formula, space group, case, method, remark, static dielectric constant
cubic calcium fluorotitanate, Fm-3m, -, DFT-PBEsol, -, 6
tetragonal KNaLiVSe4, I-4, -, DFT-PBEsol, doubtful, 12
rhombohedral Li2MgHgF6, R3, +2% strain applied along the [0001] axis, DFT-r2SCAN, -, 9
monoclinic MgIn2Se2Te2, C2, -, DFT-r2SCAN, -, 10
tetragonal CdZnGeSe4, I-4, -2.4% strain applied along the [100] axis, DFT-r2SCAN, -, 10
Rb2AgAlBr6, Fm-3m, on the lattice of Rb2AgAlCl6, DFT-r2SCAN, -, 7
monoclinic Mg2SnGeN4, Pc, -, DFT-r2SCAN, -, 9
Cs2Au2TiS4, C222, -, DFT-PBEsol, -, 10